First-principles data

formula, system, method, remark, result
"slab model of the orthorhombic Pca21 Hf0.5Zr0.5O2 (101) surface (free-standing, 5 cation layers)", "polar axis c, Hf and Zr in alternate planes, bare", HSE06 on r²SCAN+rVV10 geometries, not checked against measurements; includes the effect of the field from its faces' net charge; it may have no barrier to the lower form; only metastable, "surface excess energy per unit area relative to the parent crystal, averaged over both sides 1.720 J m⁻²; relative energy ΔE referenced to monoclinic P21/c bulk 856.7 meV per cation"
a free-standing (010) film of 2 cation layers cut from polar orthorhombic (Pca21) ZrO2, "polar axis c, bare", one-shot HSE06 on r²SCAN+rVV10 orbitals and geometries, "not checked against measurements; the film left that phase as it relaxed, and what it became depends on the search", "surface excess energy per unit area relative to the parent crystal, averaged over both sides 1.159 J m⁻²; relative energy ΔE referenced to monoclinic P21/c bulk 1031.9 meV per cation"
free-standing (001) slab of monoclinic (P21/c) HfO2 with 4 cation layers, "in-plane lattice relaxed, with areas as cut, bare", LDA on r²SCAN+rVV10 geometries, "not checked against measurements; the film left that phase as it relaxed, and what it became depends on the search", "surface excess energy per unit area relative to the parent crystal, averaged over both sides 1.325 J m⁻²; relative energy ΔE referenced to monoclinic P21/c bulk 545.3 meV per cation; magnitude of the vacuum potential step across the slab 0.00 eV"